Computed values

Q: What does HISS+SOC give for antifluorite potassium hexabromoiridate(1 1 1) surface (17.6 Å film)?
A: The density of electronic states g(E) within roughly 0.2 eV on either side of the Fermi level is 0.517 states/eV per atom.

Q: What does HISS give for FeLaP2Ru(1 0 0) surface in I-4m2, no. 119 (9.8 Å film)?
A: The density of electronic states g(E) within roughly 0.2 eV on either side of the Fermi level is 0.348 states/eV per atom.

Q: What does DFT-r2SCAN give for a (100) film of RhAs (rhodium monoarsenide) (about 11 Å thick, with Zr for the outermost As)?
A: The density of electronic states g(E) within roughly 0.2 eV on either side of the Fermi level is 0.387 states/eV per atom.

Q: What does vdW-DF3-opt1 give for Ag3Pt(1 0 0) surface in I4/mmm, no. 139 (6.1 Å film)?
A: The density of electronic states g(E) within roughly 0.2 eV on either side of the Fermi level is 0.326 states/eV per atom.